When the recoil ejection of H from the surface of initially bare Mo(110), then modified (added H: 21.5 per nm²) (kick along the outward normal to the H atom, which has 2 H-Mo bonds to the surface and is outermost, 0.84 nm² cell at 0 K, one trajectory after a recoil of 2.728 eV) is calculated with r2SCAN molecular dynamics, the normal component of the H kinetic energy after 2.45 fs is 2.09 eV, the normal component of the H kinetic energy after 5.54 fs is 1.03 eV, the normal component of the H kinetic energy after 10.3 fs is 0.38 eV, the normal component of the H kinetic energy after 17.54 fs is 0.19 eV and the normal component of the H kinetic energy after 25.28 fs is 0.13 eV.